DFT results

Task: estimate the r2SCAN result for Mg impurity at the fcc-Al Σ13(510)[001] STGB (segregation site: most compressed Al, boundary area per solute atom = 1.22 nm²) (remark: this method missed its lab check).
Answer: energy change on moving the solute from a substitutional site in bulk Al to the segregation site 0.43 eV